rhombohedral U$_{2}$Ru$_{3}$Ga [R$\bar{3}$m] by PBEsol -> volume 16.4 Å³ per atom
monoclinic KBeBO$_{3}$ [C2/m] by a fit to the RPA's screening (on r2SCAN's bands) -> inverse range of the screening 1.44 Å⁻¹
monoclinic RhSbAs [P2$_{1}$/c], gap: own, wavelength: 589, thickness: 500 by r2SCAN with independent particles and r2SCAN's gap, where absorption reaches 1 per μm (remark: by direct transitions alone, 0.14 eV above the indirect gap) -> photon energy at which absorption reaches 1 per μm 0.55 eV
rhombohedral K$_{3}$(CO$_{3}$)F [R$\bar{3}$c] by HSE06 -> calculated least direct gap 5.87 eV